DFT results

According to r2SCAN with independent particles and r2SCANh's gap, where absorption reaches 1 per μm, monoclinic Ca7(CN2)3F8 (C2/m) (gap: own, wavelength: 589, thickness: 500) (remark: by direct transitions alone, 0.74 eV above the indirect gap) has a photon energy at which the absorption coefficient reaches 1 μm⁻¹ of 5.66 eV.

According to r2SCAN+U with independent particles and HSE06's gap, where absorption reaches 1 per μm, Rh2O3(II)-type Fe2O3 (Pbcn) (gap: HSE06, wavelength: 193, thickness: 500) (remark: by direct transitions alone, 0.11 eV above the indirect gap) has a photon energy at which the absorption coefficient reaches 1 μm⁻¹ of 3.19 eV.

According to r2SCAN with independent particles and HSE06's gap, where absorption reaches 1 per μm, YGeSiH4BrF2 (P2/m) has a photon energy at which the absorption coefficient reaches 1 μm⁻¹ of 3.46 eV.

At the r2SCAN with independent particles and HSE06's gap, where absorption reaches 1 per μm level, orthorhombic Zn2TaN3 (Imm2) (gap: HSE06, wavelength: 589, thickness: 500) (remark: by direct transitions alone, 0.12 eV above the indirect gap) shows a photon energy at which the absorption coefficient reaches 1 μm⁻¹ of 3.38 eV.

At the r2SCAN+rVV10 with independent particles and G0W0's gap, where absorption reaches 1 per μm level, triclinic KB3S5 (P1) (gap: G0W0, wavelength: 589, thickness: 500) shows a photon energy at which the absorption coefficient reaches 1 μm⁻¹ of 4.38 eV.

At the r2SCAN+rVV10 with independent particles and HSE06's gap, where absorption reaches 1 per μm level, orthorhombic Ga2Te3 (Imm2) (remark: by direct transitions alone, 0.34 eV above the indirect gap) shows a photon energy at which the absorption coefficient reaches 1 μm⁻¹ of 1.29 eV.

At the r2SCAN with independent particles and r2SCANh's gap, where absorption reaches 1 per μm level, rhombohedral Cd2Sn2GeTe3Se2 (R3m) (gap: own, wavelength: 589, thickness: 500) (remark: by direct transitions alone, 0.05 eV above the indirect gap) shows a photon energy at which the absorption coefficient reaches 1 μm⁻¹ of 1.33 eV.

At the r2SCAN+rVV10 with independent particles and HSE06's gap, where absorption reaches 1 per μm level, monoclinic Ba(IO3)2 (C2/c) (gap: HSE06, wavelength: 589, thickness: 500) (remark: by direct transitions alone, 0.11 eV above the indirect gap) shows a photon energy at which the absorption coefficient reaches 1 μm⁻¹ of 5.03 eV.

At the r2SCAN with independent particles and HSE06's gap, where absorption reaches 1 per μm level, triclinic Rb3Ba2WReSiO12 (P-1) (gap: HSE06, wavelength: 589, thickness: 500) shows a photon energy at which the absorption coefficient reaches 1 μm⁻¹ of 3.09 eV.

At the r2SCAN with independent particles and HSE06's gap, where absorption reaches 1 per μm level, hexagonal La3AlTiTe7 (P63) shows a photon energy at which the absorption coefficient reaches 1 μm⁻¹ of 1.31 eV.

According to r2SCAN with independent particles and HSE06's gap, where absorption reaches 1 per μm, rhombohedral K6LiCu3Si2As6 (R32) (remark: by direct transitions alone, 0.06 eV above the indirect gap) has a photon energy at which the absorption coefficient reaches 1 μm⁻¹ of 0.77 eV.

At the r2SCAN with independent particles and HSE06's gap, where absorption reaches 1 per μm level, triclinic CaAgCdO3 (P-1) (remark: by direct transitions alone, 0.13 eV above the indirect gap) shows a photon energy at which the absorption coefficient reaches 1 μm⁻¹ of 0.82 eV.

According to an independent-particle absorption spectrum (r2SCAN, shifted to HSE06's gap), orthorhombic Sc2SnO4 (Pnma) (remark: by direct transitions alone, 0.11 eV above the indirect gap) has a photon energy at which the absorption coefficient reaches 1 μm⁻¹ of 3.17 eV.

At the r2SCAN+rVV10 with independent particles and HSE06's gap, where absorption reaches 1 per μm level, tetragonal Mg3GaAlTe4 (I-4m2) (remark: 0.77 eV above the gap) shows a photon energy at which the absorption coefficient reaches 1 μm⁻¹ of 1.42 eV.

At the r2SCAN with independent particles and G0W0's gap, where absorption reaches 1 per μm level, monoclinic CaDy14ZrSe6S18 (C2) (gap: G0W0, wavelength: 589, thickness: 500) (remark: by direct transitions alone, 0.96 eV above the indirect gap) shows a photon energy at which the absorption coefficient reaches 1 μm⁻¹ of 2.68 eV.

According to r2SCAN with independent particles and HSE06's gap, where absorption reaches 1 per μm, orthorhombic KUS3 (Pnma) has a photon energy at which the absorption coefficient reaches 1 μm⁻¹ of 1.77 eV.

According to r2SCAN+rVV10 with independent particles and HSE06's gap, where absorption reaches 1 per μm, orthorhombic SrSn2S3 (Imm2) has a photon energy at which the absorption coefficient reaches 1 μm⁻¹ of 0.73 eV.

According to r2SCAN+U with independent particles and r2SCAN+U's gap, where absorption reaches 1 per μm, rhombohedral TiVO3 (R3c) (remark: by direct transitions alone, 0.33 eV above the indirect gap) has a photon energy at which the absorption coefficient reaches 1 μm⁻¹ of 1.12 eV.

At the r2SCAN with independent particles and HSE06's gap, where absorption reaches 1 per μm level, alpha-Hg2MoO4 (remark: by direct transitions alone, 0.12 eV above the indirect gap) shows a photon energy at which the absorption coefficient reaches 1 μm⁻¹ of 2.78 eV.

At the r2SCAN+rVV10 with independent particles and HSE06's gap, where absorption reaches 1 per μm level, rhombohedral Mo16S31 (R3m) (gap: HSE06, wavelength: 589, thickness: 500) (remark: by direct transitions alone, 0.10 eV above the indirect gap) shows a photon energy at which the absorption coefficient reaches 1 μm⁻¹ of 1.15 eV.

According to an independent-particle absorption spectrum (r2SCAN+rVV10, shifted to HSE06's gap), trigonal AgScP2S6 (P-31c) (remark: by direct transitions alone, 0.04 eV above the indirect gap) has a photon energy at which the absorption coefficient reaches 1 μm⁻¹ of 3.00 eV.

At the r2SCAN+U with independent particles and r2SCAN+U's gap, where absorption reaches 1 per μm level, trigonal Ta2V4O9 (P-3c1) shows a photon energy at which the absorption coefficient reaches 1 μm⁻¹ of 1.73 eV.

According to r2SCAN+rVV10 with independent particles and HSE06's gap, where absorption reaches 1 per μm, orthorhombic SrTb2S4 (Pnma) (remark: 0.74 eV above the gap) has a photon energy at which the absorption coefficient reaches 1 μm⁻¹ of 3.35 eV.

At the r2SCAN with independent particles and HSE06's gap, where absorption reaches 1 per μm level, triclinic Ca3Al2TiSi3O13F2 (P-1) shows a photon energy at which the absorption coefficient reaches 1 μm⁻¹ of 4.98 eV.

According to r2SCAN with independent particles and G0W0's gap, where absorption reaches 1 per μm, trigonal LiCa3Mg5P5S (P3m1) (remark: by direct transitions alone, 1.00 eV above the indirect gap) has a photon energy at which the absorption coefficient reaches 1 μm⁻¹ of 3.67 eV.

At the r2SCAN+U with independent particles and r2SCAN+U's gap, where absorption reaches 1 per μm level, orthorhombic Fe5O6 (Cmc21) (remark: by direct transitions alone, 1.32 eV above the indirect gap) shows a photon energy at which the absorption coefficient reaches 1 μm⁻¹ of 1.97 eV.

According to r2SCAN+U with independent particles and r2SCAN+U's gap, where absorption reaches 1 per μm, Ba2CuO3 (Cmcm) has a photon energy at which the absorption coefficient reaches 1 μm⁻¹ of 1.60 eV.

At the r2SCAN+rVV10 with independent particles and HSE06's gap, where absorption reaches 1 per μm level, rhombohedral Ga2As2HBr (R3m) shows a photon energy at which the absorption coefficient reaches 1 μm⁻¹ of 1.89 eV.

According to r2SCAN with independent particles and HSE06's gap, where absorption reaches 1 per μm, delta-GaSe (P63mc) (remark: by direct transitions alone, 0.33 eV above the indirect gap) has a photon energy at which the absorption coefficient reaches 1 μm⁻¹ of 2.03 eV.

According to r2SCAN with independent particles and HSE06's gap, where absorption reaches 1 per μm, trigonal NaMgGeTe3 (P-31m) (gap: HSE06, wavelength: 248, thickness: 500) (remark: by direct transitions alone, 0.31 eV above the indirect gap) has a photon energy at which the absorption coefficient reaches 1 μm⁻¹ of 2.31 eV.

According to r2SCAN with independent particles and HSE06's gap, where absorption reaches 1 per μm, α-Si3N4 (P31c) (gap: HSE06, wavelength: 589, thickness: 500) (remark: by direct transitions alone, 0.43 eV above the indirect gap) has a photon energy at which the absorption coefficient reaches 1 μm⁻¹ of 6.56 eV.

According to r2SCAN+U with independent particles and r2SCAN+U's gap, where absorption reaches 1 per μm, triclinic Ti4O7 (P1) (gap: own, wavelength: 589, thickness: 30) (remark: by direct transitions alone, 0.06 eV above the indirect gap) has a photon energy at which the absorption coefficient reaches 1 μm⁻¹ of 0.72 eV.